* pristine aluminum (111) substrate, surface Al atom (bonded to 8 Al, and to O of the adsorbate; level with the adsorbate-free surface's top heavy atom) beside reacted W(CO)6 (split into C6O5W (on Al) and O (on Al)), surface concentration Γ = 0.91 nm⁻²: r2SCAN ΔSCF on r2SCAN+rVV10 geometries (remark: its lab check passed, but had no case like this; other products may be lower) BE(Al 2p3/2) relative to the Fermi edge with single-line experimental calibration 73.08 eV, Al 2p3/2 binding energy shift relative to the substrate peak 0.43 eV, Al 2p3/2 initial-state shift vs. the substrate line 0.33 eV, final-state component of the Al 2p3/2 CLS (referenced to the substrate line) 0.10 eV
* hydroxylated wurtzite ZnO(10-10) with 3.0 terminal OH, 3.0 bridging OH and 3.0 H2O per nm², Al atom (in AlCl2; bonded to 2 Cl, and to 2 O of the surface) of the adsorbed product of the step O-H* + AlCl3 → O-AlCl2* + HCl, surface concentration Γ = 0.75 nm⁻²: r2SCAN ΔSCF on r2SCAN+rVV10 geometries (remark: its lab check passed, but had no case like this; its calibration, in a metal, may not carry over; the product may have lower forms) EB(Al 2p3/2) (adsorbate-free surface E_vac = 0, calibrated to one experimental line) 79.22 eV
* dimer-reconstructed Si0.5Ge0.5(100) bearing OH on Si and H on Ge in all dimers, in an alternating left-right pattern along the row, Al atom (in C5H13AlO; bonded to 2 C and O, and to O of the surface) of reacted AlMe2(OiPr) (turned into C5H14AlO2 (with OH from the slab, on Si)), surface concentration Γ = 0.82 nm⁻²: PBEsol ΔSCF on r2SCAN+rVV10 geometries (remark: its lab check passed, but had no case like this; one random arrangement of the alloy; its calibration, in a metal, may not carry over; other products may be lower) EB(Al 2p3/2) (adsorbate-free surface E_vac = 0, calibrated to one experimental line) 77.53 eV
* Al2O3 (amorphous, 7.2 surface OH per nm²), surface Al atom (bonded to 5 O, and to N of the adsorbate; 1.9 Å below the adsorbate-free surface's top heavy atom) beside intact adsorbed EtNH2, surface concentration Γ = 0.90 nm⁻²: r2SCAN ΔSCF on r2SCAN+rVV10 geometries (remark: one small patch, and a learned potential made the glass; the surface is metastable, as it has a lower form; its calibration, in a metal, may not carry over) EB(Al 2p3/2) (adsorbate-free surface E_vac = 0, calibrated to one experimental line) 79.71 eV